DFT results

Task: estimate the hybrid DFT (HSE06) result for a Ru-on-Al substitution (RuAl) in AlGa7As8 (F-43m) (ordered alloy).
Answer: dNN(Ru–As) at q = +1 2.37 Å, off-center distance of the Ru dopant, charge state +1 0.04 Å, dNN(Ru–As) at q = 0 2.37 Å, off-center distance of the Ru dopant, charge state 0 0.04 Å, dNN(Ru–As) at q = -1 2.35 Å and off-center distance of the Ru dopant, charge state -1 0.21 Å